Compound	System	Method	Remark	Result
reaction Ru(cymene)(chd)* → Ru(cyclo[C(CH(CH3)2)CHCHC(CH2)CHCH])(chd)* + H* on Ru(0001) precovered with 3.8 NH per nm²	1.59 nm² cell, chd: 1,3-cyclohexadiene, cymene: p-cymene	r²SCAN+rVV10//rev-vdW-DF2	the same calculation in rev-vdW-DF2 missed its lab check on clean surfaces' barriers	activation barrier relative to the adsorbed reactant 0.20 eV
CH2CO* dissociation to CH2C* + O* at the (321) surface of molybdenum	-	RPBE//rev-vdW-DF2	-	activation barrier relative to the adsorbed reactant 0.37 eV; transition-state level on the energy profile, with the gas-phase reactant as zero -1.55 eV